First-principles data

Q: What does PBEsol give for a chromium atom occupying a silicon lattice site (Cr_Si) in orthorhombic barium orthosilicate (sublattice concentration 1/4)?
A: The net spin moment of the cell is 2 μB and the largest spin moment on one atom is 1.459 μB.